Simulation summary

compound  symmetry  functional  formation energy per atom [eV per atom]
LiCu2F6  P321  SevenNet-l3i5 (machine-learned potential)  -1.80
MgGaSiN3  Cc  MACE-MPA-0 (machine-learned potential)  -1.00